Simulation summary

1. Pt4 Si3 Ta1 Y2 [P-4m2]: r2SCAN ε″ (interband, 0.5 eV) 51, ε″ (interband, 0.75 eV) 25, ε″ (interband, 1 eV) 14, ε″ (interband, 1.25 eV) 17, ε″ (interband, 1.5 eV) 16, ε″ (interband, 2 eV) 12
2. ScIr2SiB [I4mm]: r2SCAN ε″ (interband, 0.5 eV) 13, ε″ (interband, 0.75 eV) 23, ε″ (interband, 1 eV) 29, ε″ (interband, 1.25 eV) 25, ε″ (interband, 1.5 eV) 8.0, ε″ (interband, 2 eV) 12
3. Mn4 Ta3 V1 [P4/mmm]: r2SCAN ε″ (interband, 3 eV) 24, ε″ (interband, 5 eV) 14
4. In4 Rh1 Sc5 [P4/mmm]: r2SCAN ε″ (interband, 3 eV) 13, ε″ (interband, 5 eV) 11
5. La6Ge3N2 [I4/mmm]: r2SCAN ε″ (interband, 0.5 eV) 23, ε″ (interband, 0.75 eV) 14, ε″ (interband, 1 eV) 14, ε″ (interband, 1.25 eV) 15, ε″ (interband, 1.5 eV) 12, ε″ (interband, 2 eV) 13
6. B2 Er1 Os1 [Pnma]: r2SCAN ε″ (interband, 3 eV) 13, ε″ (interband, 5 eV) 9.8
7. Bi1 S4 Sc6 [Cmcm]: r2SCAN ε″ (interband, 0.5 eV) 78, ε″ (interband, 0.75 eV) 50, ε″ (interband, 1 eV) 31, ε″ (interband, 1.25 eV) 26, ε″ (interband, 1.5 eV) 21, ε″ (interband, 2 eV) 8.2
8. Sb1 Sc5 Te4 [I4/m]: r2SCAN+rVV10 ε″ (interband, 3 eV) 7.6, ε″ (interband, 5 eV) 8.7